DFT results

formula	symmetry	method	atomic volume [Å3/atom]
Rb2LiAlF6	R-3m	PBE	14